Calculated properties

Compound, Case, Theory, Remark, Dopant-induced VB edge shift (host-core reference) [eV], Unfolded spectral weight of the valence band maximum [%], Be share of the VB edge [%], E_C(doped) − E_C(undoped) with the host cores aligned [eV], Unfolded weight at the conduction band edge E_c [%], Be-projected weight of the conduction-band edge [%]
AlSb (space group F-43m) doped with Be to 1.1×10²¹ cm⁻³ (6.25% substitution of Al), "ordered doping with neutral centers, lattice parameters constrained to undoped r2SCAN+rVV10 values, excluding spin-orbit coupling", LAK on r2SCAN geometries, not checked against measurements, 0.134, 99, 1.3, 0.100, 99, 1.2